First-principles data

We ran B3LYP-D4/C-PCM with no outer waters on [SiO$_2$(C$_6$H$_5$O)(OH)]²⁻ in aqueous solution (tetrahedral, singlet, ligand bound by 1 phenolic O; ligand, in any protonation state: phenolate) and found that its bond length from Si to the ligand's phenolic O is 1.740 Å, its bond distance between silicon and the oxo oxygen is 1.590 angstrom and its Si–O(hydroxo) bond length is 1.709 angstrom.